When the (100) surface of orthorhombic Si2CGe (space group Pmn2_1, #31) (4.9 Å thick film) is calculated with PBE (remark: doubtful: it includes the strain energy of another functional's geometry), the surface formation energy is 0.93 J m-2.
We ran PET-MAD-S 1.6 (machine-learned potential) on the (010) surface of GaAl4Sb5 (space group Imm2) (10.9 Å film) and found that its surface formation energy is 0.66 J m-2.